First-principles data

Compound & Symmetry & System & Functional & Remark & Result \\
\hline
MoSi2 & I4/mmm & Mg on Si's site & RPBE on r²SCAN geometries & not checked against measurements; may not be converged with the cell's size & dissolution energy of Mg with elemental bulk Mg and Si as reference states 1.26 eV \\
amorphous In-Ga oxide (In:Ga = 1:2) & - & Ga atom (bonded to 4 O; 3.95 Å from the defect) (the lower in shift of 2 such) at interstitial H (charge -1; as a hydroxyl; nearest metals Ga at 2.5 Å, In at 2.7 Å, Ga at 3.1 Å, In at 3.2 Å and Ga at 3.2 Å) & r2SCAN & not checked against measurements; a learned potential made the glass; the structure isn't a minimum in HSE06; metals trap two of the electrons, and in HSE06 such forms are almost never as stable as charge +1; includes a lasting rearrangement of the glass; without the cell's charged background, about 0.2 eV higher per unit of positive charge; with the core hole its sign may differ & Ga 1s BE shift (initial state only) vs. mean Ga BE of the defect-free film -0.20 eV; initial-state Ga 1s core-level shift (CLS) from the same atom's binding energy in the pristine structure 0.16 eV \\
Ge(111) with a monolayer of H (one on each outermost Ge atom) & - & etch step (*Ge)SiHF2 + HF(g) + H2O(g) → *GeH + H2O(g) + SiHF3(g) (HF breaking the last Si-Ge back bond, with H2O as the proton's relay), periodic slab with a lateral area of 1.25 nm² & r²SCAN+rVV10 & not checked against measurements; other bonds change too & relative energy of the separated products (separated reactants = 0) -1.30 eV; energy of reaction from infinitely separated reactants to surface-bound products prior to desorption -1.68 eV; total desorption energy of the two gaseous products 0.38 eV \\
(110) surface of aluminum, initially bare, with 2.2 oxygen atoms added per square nanometer & - & recoil ejection of Al from the surface, kick along the outward normal to Al, 6 Al-Al and 2 Al-O bonds to the surface, 1.29 Å below the highest atom, 0.90 nm² cell at 0 K, one trajectory at 8.335 eV recoil & r²SCAN molecular dynamics & - & site-projected magnetic moment of the Al (atomic spheres) at 7.16 fs 0.00 Bohr magnetons; site-projected magnetic moment of the Al (atomic spheres) at 15.94 fs 0.00 Bohr magnetons; site-projected magnetic moment of the Al (atomic spheres) at 24.91 fs 0.00 Bohr magnetons; site-projected magnetic moment of the Al (atomic spheres) at 36.33 fs 0.00 Bohr magnetons; site-projected magnetic moment of the Al (atomic spheres) at 48.25 fs 0.00 Bohr magnetons; site-projected magnetic moment of the Al (atomic spheres) at 58.51 fs 0.00 Bohr magnetons \\
one Fe atom on free-standing monolayer 1H-WS2 with O in place of one S of the upper face & - & - & r²SCAN+rVV10 & this method missed its lab check; the path crosses beside the opening & transition-state energy for penetration relative to the free atom 0.80 eV; E_f of the penetration transition state (μ_Fe = bulk Fe) 5.69 eV; transition-state energy for passing through the sheet, relative to an adatom on the pristine sheet 2.46 eV \\
elemental silicon (Si) & - & (N_{i} + Bi_{Si}) complex, global-minimum configuration found for each charge state & HSE06 & - & minimum eigenvalue of the elastic dipole tensor P(q = +1), electron chemical potential at the VBM (positive for a defect that expands the host) 5.5 eV; intermediate principal double-force moment of the defect (elastic dipole, positive = expansive), charge +1, Fermi level at the top of the valence band 13.1 eV; largest principal value of the elastic dipole tensor in charge state +1 with the Fermi level at the VBM (positive for lattice expansion) 21.7 eV \\
aqueous cleavage of the Si-Cl bond of Si(SiH3)3-Cl (a cluster model of silicon after a halogen's etch) by HO2⁻ (keeping its O-O bond) & - & 3 additional explicit H₂O, etchant at 1 mol L⁻¹, associative reaction path & r²SCAN-D4/SMD//B3LYP-D4 & this method missed its lab check & G(adduct intermediate) − G(separated reactants) at 25 °C -52.3 kJ mol⁻¹ \\
reconstructed, F-bearing fluorinated wurtzite ZnO(10-10) surface with 3.0 HF/nm² adsorbed & - & lateral cell area of 1.34 nm² & r²SCAN+rVV10 & a rebuilt layer, which a real surface needn't reach; from a provisional projection & back-bond strength as mean ICOHP before modification, O–Zn bonds that stay intact at surface O bonding to 1 added H -2.03 eV \\
hafnon (hafnium(IV) silicate) & - & Ni_{Hf}, μ_tot(q = -1) = 3 μB, μ_tot(q = -2) = 2 μB & r²SCAN + one-dimensional multiphonon theory with HSE06 coupling & a real capture probably passes through an excited state; from an extrapolated curve; other routes probably dominate; such values missed their lab check badly, and real capture can be far faster & direct multiphonon hole capture cross-section at room temperature, charge state -2 8.2e-19 cm² \\
tetragonal iridium(IV) oxide (IrO2) & No. 136 & Ti impurity, chemical potentials bounded by the elemental phases or spontaneous vacancy formation, competing compounds not considered & RPBE on r²SCAN geometries & not checked against measurements; this route is in doubt & activation energy for interstitial diffusion at equilibrium under Ir-rich conditions, referenced to the most stable site 4.89 eV; activation energy for interstitial diffusion at equilibrium under O-rich conditions, referenced to the most stable site 6.71 eV \\
substitutional Ir on one Si site 4.2 Å below the Si-terminated TaSi2(10-12) surface & - & - & r²SCAN+rVV10 on rescaled rev-vdW-DF2 geometries & the same calculation in rev-vdW-DF2 missed its lab check on pure metals & Ir_Si defect formation energy with chemical potentials from solid Ir and solid Si 1.34 eV \\
magnesium monoxide (MgO) & - & (H_{i} + Na_{Mg}) complex, charge -1, spin 1/2, about C3v symmetry, nucleus: Mg with 6 O at 2.05 to 2.14 Å, 3.45 Å from the atom with the most spin, mean of 6 alike & PBEsol on HSE06 geometries & this charge is never the stable one & e²qQ/h for ²⁵Mg -2.45 MHz; N↑ − N↓ in the atom's Voronoi cell 0.002 electrons \\
otherwise H-covered diamond(110) & - & reaction BH2* → BH* + H* (decomposition of an adsorbed fragment; the group's H moves to a surface C atom that is bonded to its site) at two bonded surface atoms (C-BH2 and bare C), 1.07 nm² cell & r²SCAN+rVV10 & other bonds change too; the surface rearranged as it relaxed & Δμz per cell at the TS relative to the surface before reaction (z along the outward normal) -0.05 e Å \\
gallium monophosphide (GaP) & - & Sb_{Ga}, charge -1, spin 1/2, about C3v symmetry, nucleus: P with 4 Ga at 2.36 to 2.37 Å, 3.85 Å from the atom with the most spin, mean of 3 alike & r²SCAN on HSE06 geometries & - & N↑ − N↓ in the atom's Voronoi cell 0.012 electrons \\
bilayer of H-MoSeTe (Se-Mo-Te from the bottom) on H-MoSeTe (Te-Mo-Se from the bottom) in AbA CbC stacking & - & stacking sequence read from the bottom up, capital letters denote anions & r²SCAN+rVV10 & not checked against measurements & VBM at Γ relative to the vacuum level above -4.360 eV; VBM weight on layer 1 from the bottom 50 %; VBM weight on layer 2 from the bottom 50 %; CBM energy at the K point referenced to the top-surface vacuum level -3.580 eV; contribution of layer 1 from the bottom to the conduction band minimum 50 %; contribution of layer 2 from the bottom to the conduction band minimum 50 % \\
the gas-phase dissociative ionization e⁻ + VCl3(NEt2) → VCl2(NEt2) + Cl⁺ + 2 e⁻ & - & - & r²SCAN-D4//ωB97X-D3(BJ) & not checked against measurements; a structure keeps a stray imaginary mode & minimum energy thermochemically required for the reaction at 0 K 16.77 eV \\